1. the 180° domain wall on (11-20) in R3c LiTaO3, the Y wall, at -1% biaxial strain across the polar axis: r2SCAN wall width 2ξ of a tanh profile 2.8 Å
2. (100) 180° domain wall in tetragonal KNbO<sub>3</sub>, ε<sub>xx</sub> = ε<sub>yy</sub> = -1%, polar axis along z: PBEsol (remark: the same calculation in r2SCAN+rVV10 missed its lab check) wall width 2ξ of a tanh profile 2.0 Å
3. (100) 180° domain wall in tetragonal PbTiO<sub>3</sub>, with a and b clamped to SrTiO3: PBEsol (remark: the same calculation in r2SCAN+rVV10 missed its lab check) wall width 2ξ of a tanh profile 3.6 Å
4. (110) 180° domain wall in tetragonal BaTiO<sub>3</sub>, ε<sub>xx</sub> = ε<sub>yy</sub> = -1%, polar axis along z: PBEsol (remark: the same calculation in r2SCAN+rVV10 missed its lab check) wall width 2ξ of a tanh profile 3.2 Å